Calculated properties

Crystal, Symmetry, System, Theory, Remark, Result
trigonal SnHgS2, "P3m1, no. 156", "+1.5% uniaxial strain along [11-20], other dimensions held", PET-OMAD-S (machine-learned potential), doubtful: it relaxed to a cell whose proportions differ from the given one's by over 8%, E_strain 1.367 meV atom⁻¹; uniaxial stress (tension positive) 1.081 GPa
rhombohedral LiScAlBiO6, "R3, no. 146", +3% uniaxial strain along [1-100], DFT (r2SCAN), -, E_strain 5.558 meV atom⁻¹; uniaxial stress (tension positive) 5.320 GPa
Pb4CdS3Se2, I4mm, +1.5% biaxial strain in the (110) plane, MACE-MPA-0 (machine-learned potential), -, "E_strain 3.943 meV atom⁻¹; average in-plane normal stress (+ tensile, − compressive) 1.461 GPa"
trigonal Ti6O, "P-31m, no. 162", -1% uniaxial strain along [11-20], CHGNet 0.3.0 (machine-learned potential), -, E_strain 0.419 meV atom⁻¹; uniaxial stress (tension positive) -0.412 GPa
orthorhombic B2NP, "Pmc2_1, no. 26", +2.4% biaxial strain in the (001) plane, rSCAN, -, "E_strain 18.44 meV atom⁻¹; average in-plane normal stress (+ tensile, − compressive) 13.87 GPa"
rhombohedral RbBrF2, "R-3m, no. 166", -2.25% biaxial strain in the (0001) plane, DFT (r2SCAN), -, "E_strain 1.544 meV atom⁻¹; average in-plane normal stress (+ tensile, − compressive) -0.408 GPa"
tetragonal Mg2ZnN2, "I4/mmm, no. 139", "+2% uniaxial strain along [100], other dimensions held", DFT-PBEsol, -, E_strain 3.402 meV atom⁻¹; uniaxial stress (tension positive) 4.650 GPa
orthorhombic SrCaCdAsSb, "Cmc2_1, no. 36", +2% uniaxial strain along [100], MS0, -, E_strain 2.708 meV atom⁻¹; uniaxial stress (tension positive) 1.498 GPa
NaCl-type SrO, -, +2.4% shear strain between [001] and [110], PET-OMAD-S (machine-learned potential), -, E_strain 1.579 meV atom⁻¹; shear stress 1.250 GPa
orthorhombic GeS2, "Fdd2, no. 43", +0.8% uniaxial strain along [010], DFT (r2SCAN), -, E_strain 0.345 meV atom⁻¹; uniaxial stress (tension positive) 0.456 GPa
rhombohedral MgGeN2, "R-3m, no. 166", +3% biaxial strain in the (10-10) plane, PET-OMAD-S (machine-learned potential), -, "E_strain 22.16 meV atom⁻¹; average in-plane normal stress (+ tensile, − compressive) 11.90 GPa"
trigonal MgCd7SSe7, "P3m1, no. 156", -0.5% biaxial strain in the (0001) plane, PET-OMAD-S+D3(BJ) (machine-learned potential), -, "E_strain 0.339 meV atom⁻¹; average in-plane normal stress (+ tensile, − compressive) -0.411 GPa"
body-centered tetragonal In, -, -1.5% biaxial strain in the (100) plane, rev-vdW-DF2, doubtful, E_strain 2.238 meV atom⁻¹
zinc-blende Si0.5Ge0.5, "F-43m, no. 216", +1.2% uniaxial strain along [001], MS2, -, E_strain 1.313 meV atom⁻¹; uniaxial stress (tension positive) 1.456 GPa
wolframite-type ScTaO4, -, -0.75% biaxial strain in the (010) plane, SevenNet-0 (machine-learned potential), -, "E_strain 1.181 meV atom⁻¹; average in-plane normal stress (+ tensile, − compressive) -2.115 GPa"
tetragonal MgCdSi2P4, "I-4, no. 82", +2.4% biaxial strain in the (001) plane, DFT-PBEsol, -, "E_strain 6.187 meV atom⁻¹; average in-plane normal stress (+ tensile, − compressive) 1.932 GPa"
Ga2AsSb, P3m1, +2.4% uniaxial strain along [11-20], WC, -, E_strain 3.713 meV atom⁻¹; uniaxial stress (tension positive) 2.010 GPa
tetragonal ordered Mg0.25Zn0.75O, "P-4m2, no. 115", +3% biaxial strain in the (001) plane, DFT (r2SCAN), -, "E_strain 5.966 meV atom⁻¹; average in-plane normal stress (+ tensile, − compressive) 2.428 GPa"
MgCdO2, R-3m, "+2.4% biaxial strain in the (0001) plane, other dimensions held", PET-OMAD-S (machine-learned potential), -, "E_strain 12.53 meV atom⁻¹; average in-plane normal stress (+ tensile, − compressive) 7.066 GPa"
cristobalite-type PNO, "I2_12_12_1, no. 24", -3% biaxial strain in the (010) plane, DFT-PBEsol, -, "E_strain 13.29 meV atom⁻¹; average in-plane normal stress (+ tensile, − compressive) -5.690 GPa"
tetragonal ordered Sn0.1Ge0.3Si0.6, "I-4m2, no. 119", -2% uniaxial strain along [110], GFN1-xTB (tight binding), -, E_strain 2.163 meV atom⁻¹; uniaxial stress (tension positive) -1.439 GPa
orthorhombic Cs2HgClBr3, "Immm, no. 71", -0.5% biaxial strain in the (100) plane, r2SCAN+rVV10+SOC, -, "E_strain 0.230 meV atom⁻¹; average in-plane normal stress (+ tensile, − compressive) -0.198 GPa"
tetragonal ScInAl2N4, "P-4m2, no. 115", "+2.4% biaxial strain in the (001) plane, other dimensions held", vdW-DF-cx, -, "E_strain 14.89 meV atom⁻¹; average in-plane normal stress (+ tensile, − compressive) 7.389 GPa"
tetragonal Pb6CdSe7, "I4/mmm, no. 139", +1% biaxial strain in the (110) plane, DFT (r2SCAN), -, "E_strain 2.159 meV atom⁻¹; average in-plane normal stress (+ tensile, − compressive) 1.157 GPa"